DFT results

Formula & Space group & System & Theory & Result \\
\hline
VAu & P4/mmm & - & DFT-r2SCAN & density ρ 13.56 g/cm3; average nearest-neighbour interatomic distance 2.712 Å; a 2.712 Å; lattice parameter c 4.126 Å; ⟨d⟩ from the Au site to its 12 NNs 2.782 Å \\
ordered CuIn$_{0.5}$Ga$_{0.5}$S$_2$ & I$\bar{4}$ & - & DFT-r2SCAN & highest Γ-point phonon frequency of the simulation cell 340.9 cm⁻¹; excess enthalpy over a mechanical mixture of I$\bar{4}$2d CuGaS$_2$ and I$\bar{4}$2d CuInS$_2$ 3.771 meV/atom \\
ordered In$_{0.75}$Ga$_{0.25}$Se$_{0.75}$S$_{0.25}$ & R3m & P = 2 GPa & B3PW91 & theoretical smallest direct gap 1.496 eV \\
Li$_4$Cu & I4/mmm & - & DFT-HSE06 & average volume per atom 17 Å3/atom \\